According to ωB97M-V//ωB97X-D3(BJ), the gas-phase electron–WFCl5 collision process yielding the WCl5⁺ fragment ion, a neutral F atom and 2 free electrons (remark: not checked against measurements) has a thermodynamic energy threshold E_thr at 0 K of 12.40 eV.
At the rev-vdW-DF2//r2SCAN+rVV10 level, BCl3 adsorbed on a free monolayer of WS2 (coverage 0.72 per nm², intact) (remark: not checked against measurements) shows an adsorption energy, negative when adsorption is favourable of -0.34 eV.
According to PBE0-D3(BJ), gaseous Si(OMe)3(iPr-amd) (iPr-amd: N,N'-diisopropylacetamidinato) has an electric dipole moment of 2.54 D, an ε_HOMO of -6.27 eV, a theoretical frontier orbital energy gap of 5.96 eV, a ZPE of 985.0 kJ mol⁻¹, a molar entropy under standard conditions of pressure, 298 K of 660 J/(mol K) and a strongest IR band position (harmonic) of 1714 cm^-1.
At the r2SCAN level, F on O's site in amorphous In-Ga-Zn oxide (In:Ga:Zn = 4:2:3) (at an O site originally bonded to Ga at 1.88 Å, Zn at 2.05 Å, Zn at 2.06 Å, In at 2.41 Å) (remark: a learned potential made the glass; not checked against measurements; one site in one model) shows a reaction energy for filling the oxygen vacancy with ½F2 (charge state 0 → +1, Fermi level at the CBM, negative if favorable) of -4.77 eV and a reaction energy for filling the oxygen vacancy with ½F2 (charge state +2 → +1, Fermi level at the CBM, negative if favorable) of -4.64 eV.
According to r2SCAN, O vacancy with added N near the amorphous Al2O3/amorphous InGaZn4O7 interface (distance from interface 1 into the amorphous InGaZn4O7: 6.4 Å) (remark: one site in one model; a lower structure may be missing; not checked against measurements) has a binding energy of N relative to a free N atom (positive if bound), Fermi level at midgap of amorphous InGaZn4O7 of 2.87 eV.
At the HSE06 on r2SCAN geometries level, an O atom (bonded to 1 In and 2 Zn; to 1 In, 1 Ga and 2 Zn without the defect; 3.88 Å from the defect) at an O vacancy (charge 0; the missing O was bonded to 1 In, 1 Ga and 1 Zn; nearest metals In at 1.8 Å, Zn at 1.9 Å, Ga at 2.3 Å, In at 2.9 Å and In at 3.5 Å) in amorphous InGaZnO4 (remark: such values missed their lab check; a learned potential made the glass) shows a ¹⁷O C_Q of -2.83 MHz.
At the r2SCAN level, a Ga atom (bonded to 4 O; 3.10 Å from the defect) at interstitial H (charge -1; as a hydroxyl; nearest metals Zn at 2.4 Å, Zn at 2.4 Å, Ga at 3.1 Å, In at 3.4 Å and Ga at 3.4 Å) in a-InGaZnO (In:Ga:Zn = 1:1:4) (remark: not checked against measurements; a learned potential made the glass; metals trap two of the electrons, and in HSE06 such forms are almost never as stable as charge +1; without the cell's charged background, about 0.2 eV higher per unit of positive charge; with the core hole its sign may differ) shows a Ga 1s XPS binding energy shift (initial-state approximation) referenced to the mean of all Ga sites in the defect-free film of -0.46 eV and a ΔE_B(Ga 1s, initial state) with respect to the same site in the defect-free cell of 0.07 eV.
According to r2SCAN with semicore states, an In atom (bonded to 5 O at 2.08 to 2.24 Å) in In2O3 (amorphous) (quenched sample no. 1, free of defects) (remark: such values missed their lab check, which had only other elements; a learned potential made the glass; the sign means little, as η is near 1) has a ¹¹⁵In NMR quadrupolar coupling parameter C_Q of -288 MHz.
According to ωB97M(2)//PBE0-D3(BJ), the gas-phase reaction Hf(NMe2)3(OH) → Hf(NMe2)2(OH) + NMe2 (remark: not checked against measurements) has a bond strength as the dissociation enthalpy at T = 298 K of 393.6 kJ mol⁻¹.
According to B3LYP-D4/C-PCM with no outer waters, BiCl4(H2O)2⁻ (aq) (singlet state, octahedral geometry) has a shortest bismuth–chlorine bond length of 2.634 Å, a length of the longest bismuth–chlorine bond of 2.740 Å, a distance from Bi to the nearest coordinated water oxygen of 2.670 Å and a longest Bi–water bond distance of 2.678 Å.
According to RPBE//r2SCAN+rVV10, the reaction Si2H6(g) → SiH3* + SiH3* (dissociative adsorption) at the two atoms of one dimer (bare Si and bare Si) on otherwise H-covered Si(001)-2×1, with one C atom just under the site (2.36 nm² cell) (remark: r2SCAN+rVV10 missed its lab check on barriers; a lower path may exist) has a forward reaction barrier from the adsorbed state of 0.53 eV, a saddle-point energy relative to the separated reactants of 0.68 eV, a reverse reaction barrier of 2.47 eV and an E_a,overall (largest energy increase from any state to a later one) of 0.68 eV.
According to r2SCAN+rVV10, Sc-doped polar orthorhombic HfO2 (Pca2₁) with Sc on 12.5% of cation sites and charge-compensating vacancies on 3.12% of O sites ((111) growth plane, 0% biaxial strain, disorder represented by a single quasi-random Hf28Sc4O62 supercell) (remark: not checked against measurements) has an average clamped static dielectric constant of 21.4, an out-of-plane static relative permittivity of the film, strain-clamped of 21.0, an orientationally averaged ε_∞ of 4.67, a static dielectric constant along the long a axis at fixed strain of 19.0, an ε_22(0), electronic plus ionic, at fixed strain of 21.5 and a low-frequency dielectric constant along [001], the polar axis, at constant strain of 23.6.
According to LDA, the 8-formula-unit CaTiO3 perovskite supercell with 1 Hf substituted for Ti (stress-free, space group P1, pseudocubic axes a ≤ b ≤ c) (remark: not checked against measurements; functionals disagree on how polar it is; the cell is polar, so this may be a frozen ferroelectric's response; includes local shifts around the defects) has an ionic polarisation using formal charges of 4.1 μC/cm2.
At the ωB97M-V/SMD//B3LYP-D4 level, the first transition state in the aqueous cleavage of the Si-O bond of SiF2-O in the ring SiF2O(SiH2O)2 (a cluster model of strained SiO2) by OH⁻ (3 further explicit waters, etchant at 1 mol/L, associative path; at this point: Si-O forms and H transfer) shows a Wiberg bond index (WBI) for the Si-O bond to the departing group of 0.76, a q_IAO(central Si) of 2.05 e, a net atomic charge of the leaving O from IAO population analysis of -1.02 e and a Wiberg bond index of the forming Si–O bond of 0.05.
At the r2SCAN+rVV10 level, the etch step *IrO + *O → IrO2(g) (the Ir is an adatom, and takes O from the terrace) on Ir(111) with a terrace O density of 1.0 per nm² (1.02 nm² surface cell) (remark: not checked against measurements) shows a ΔE_r for forming the adsorbed products, before they desorb of 0.57 eV.
According to transition-state theory on HSE06-D3(BJ)//r2SCAN+rVV10, the reaction butanal → C4H7O* + H* (as an enolate) on amorphous HfO2 with 6.7 OH/nm² (cell footprint 1.19 nm², gas pressure set to 10 Pa) (remark: r2SCAN+rVV10 missed its lab check on sticking probabilities; a by-product's leaving isn't counted; one patch of a glass that a learned potential made; the product can fall back, so it assumes a further step that takes 1 s) has a log10 of net reaction events per site per second at 150 °C, disregarding competing reactions of -2.3, a log10 of net reaction events per site per second at 250 °C, disregarding competing reactions of -4.2, a log10 of net reaction events per site per second at 350 °C, disregarding competing reactions of -5.7 and a log10 of net reaction events per site per second at 450 °C, disregarding competing reactions of -6.8.
According to transition-state theory on r2SCAN+rVV10, the reaction Hf(MeCp)2Me(OMe) → C14H19HfO* + H* (by C-H scission; Hf(MeCp)2Me(OMe) = methoxo(methyl)bis(methylcyclopentadienyl)hafnium) at a full inhibitor layer of butanethiol (bound by BuSH → C4H9S* + ½ H2; 5.7 per nm²) on clean Ru(0001) (cell footprint 1.57 nm², gas pressure set to 10 Pa) (remark: not checked against measurements; a surface atom is drawn up, over an unknown barrier; from a constrained structure, not a true saddle; the final products' energy is unknown; the inhibitors move aside, over an unknown barrier; with estimated vibrations) has a log10 of net reaction events per site per second at 150 °C, disregarding competing reactions of -75.1, a log10 of net reaction events per site per second at 250 °C, disregarding competing reactions of -61.6 and a log10 of net reaction events per site per second at 350 °C, disregarding competing reactions of -52.4.
According to r2SCAN+rVV10//rev-vdW-DF2, the reaction 3 Mo(CO)6(g) + SiH3CH3(g) → Mo3Si(s) + 18 CO(g) + H2(g) + CH4(g) (remark: this method missed its lab check, putting depositions too far uphill) has an E_elec(products) − E_elec(reactants) of 13.98 eV, a ΔG at 200 °C with each gas at 1 bar of 2.30 eV, a ΔG at 300 °C with each gas at 1 bar of 0.07 eV and a ΔG at 400 °C with each gas at 1 bar of -2.12 eV.
According to LC-ωPBE-D3(BJ)/SMD//B3LYP-D4, the aqueous cleavage of the Zn-O bond of Zn(OH)(H2O)2-OSn(OH)3 (a cluster model of an oxide of In, Ga, Zn or Sn, such as IGZO or ITO) by HCl (3 further explicit waters, etchant at 1 mol/L, its parts already together, a path on which the metal first binds the new group) (remark: this method missed its lab check; the metal has fewer neighbors than in many solids, so may react far more easily than its film; the metal may hold too few waters; ωB97M-V's barriers on metals are below measured ones; forms with a further bridge, which can be much lower, were left out) has an overall free-energy barrier ΔG‡ (25 °C, largest climb from the reactants or any earlier minimum) of 24.7 kJ mol⁻¹ and a log10 of the pseudo-first-order Eyring rate constant per bond in s⁻¹ at 25 °C and 1 mol/L preassociated etchant of 8.5.
According to r2SCAN+rVV10, trisilylamine adsorbed on β-Si3N4(0001) with 6.0 NH2 and 6.0 NH per nm² (associative (non-dissociative) adsorption at 0.67 nm⁻²) has a distortion energy of the surface on adsorption of 0.04 eV, a deformation energy of the adsorbate of 0.06 eV, an adsorbate-surface interaction energy E_int at the adsorbed geometry of -0.58 eV and a non-local van der Waals contribution to the adsorption energy of -0.33 eV.
At the PBE0-D3(BJ)/SMD//B3LYP-D4 with no outer waters level, the aqueous half-reaction [VOCl2(H2O)3] + H⁺ + e⁻ ⇌ [VCl2(OH)(H2O)3] (remark: the same calculation in ωB97M-V/SMD missed its lab check; the method's mean absolute error on like measurements is 0.38 V) shows a standard electrode potential vs SHE of 0.43 V.
According to LAK on r2SCAN geometries, an O atom (neighbours Ga at 1.80 Å (which has 3 O), In at 2.13 Å (6 O), In at 2.61 Å (6 O); 3.09 Å from the defect) at an O vacancy (charge +1; the missing O was bonded to 2 In and 2 Ga; nearest metals Ga at 1.8 Å, Ga at 1.9 Å, In at 2.2 Å, In at 2.4 Å and Ga at 3.5 Å) in a-InGaZnO (In:Ga:Zn = 3:2:1) (remark: a learned potential made the glass; this form is never the stable one in HSE06) has a s-orbital spin population in the atom's PAW sphere of 0.006 electrons and a p component of the local spin magnetization in the PAW sphere of 0.070 electrons.
According to r2SCAN+rVV10, a surface Si atom (bonded to 3 O, and to F of the adsorbate; 1.5 Å below the adsorbate-free surface's top heavy atom) beside reacted F2 (split into 2 × F (on Si)) on dried amorphous SiO2 surface with strained, exposed Si and a free OH density of 1.4 nm⁻² (areal coverage of 0.69 per square nanometer) (remark: one small patch, and a learned potential made the glass; the surface is metastable, as it has a lower form; other products may be lower) has a shortest Si–O bond of 1.63 Å, a longest Si–O bond of 1.66 Å and a surface–adsorbate Si–F bond length of 1.57 Å.
At the r2SCAN level, an O atom (bonded to 1 Ga and 2 Zn; 3.98 Å from the defect) at interstitial H (charge +1; as a hydroxyl; nearest metals Zn at 2.6 Å, Zn at 2.7 Å, Zn at 2.8 Å, Zn at 3.0 Å and Zn at 3.0 Å) in amorphous GaZnO_x (Ga/Zn = 1/5) (remark: not checked against measurements; a learned potential made the glass; includes a lasting rearrangement of the glass; without the cell's charged background, about 0.2 eV higher per unit of positive charge; with the core hole its sign may differ) shows an O 1s XPS binding energy shift (initial-state approximation) referenced to the mean of all O sites in the defect-free film of -0.24 eV and a ΔE_B(O 1s, initial state) with respect to the same site in the defect-free cell of -0.04 eV.